First-principles data

PBE0-D4//rev-vdW-DF2 predicts that gaseous AlC4Cl2H10N in the saturated vapor over solid Al2(NHtBu)2Cl4 (P21/c molecular solid, 2 f.u. in each primitive cell, hypothetical packing borrowed from the analogous gallium compound) (remark: the same calculation in rev-vdW-DF2 missed its lab check on differences between like compounds; melting and decomposition are ignored; this method overstates metal-organics' vapor pressures, on average over tenfold; a very soft mode may overstate the entropy and pressure) has a mole fraction at the temperature giving a vapor pressure of 1 Torr of 3e-14.

r2SCAN-D4//rev-vdW-DF2 predicts that gaseous Yb2(C5H5)4(NH2)2 in the saturated vapor over solid Yb2(C5H5)4(NH2)2 (molecular crystal, space group I222) (remark: the same calculation in rev-vdW-DF2 missed its lab check on differences between like compounds; melting and decomposition are ignored; this method overstates metal-organics' vapor pressures, on average over tenfold) has a mole fraction at the temperature giving a vapor pressure of 1 Torr of 1.

PBE0-D4//rev-vdW-DF2 predicts that gaseous HgI2 in the saturated vapor over solid HgI2 (layered solid with P42/nmc symmetry and 2 formula units per primitive unit cell) (remark: the same calculation in rev-vdW-DF2 missed its lab check on differences between like compounds; melting and decomposition are ignored; the volume may be wrong, to judge by measurements) has a mole fraction at the temperature giving a vapor pressure of 1 Torr of 1.

PBE0-D4//rev-vdW-DF2 gives gaseous GaC8H20NO in the saturated vapor over solid Ga2(C6H14NO)2(Me)4 (C6H14NO has SMILES CC(C)N([O-])C(C)C) (hypothetical P-1 molecular crystal with the packing of its Al counterpart, primitive cell with Z = 1) (remark: the same calculation in rev-vdW-DF2 missed its lab check on differences between like compounds; melting and decomposition are ignored; this method overstates metal-organics' vapor pressures, on average over tenfold) a mole fraction at the temperature giving a vapor pressure of 1 Torr of 0.0013.